Computed values

We ran rev-vdW-DF2 on Bi5Sb3C6H12Te10Cl4 in P1 (remark: with spin-orbit coupling) and found that its energy relative to competing phases is 31 meV atom⁻¹. We ran r2SCAN+rVV10 on Al<sub>6</sub>B<sub>7</sub>N<sub>7</sub>Se<sub>6</sub>Si<sub>6</sub> in P3, #143 and found that its energy relative to competing phases is 34 meV atom⁻¹.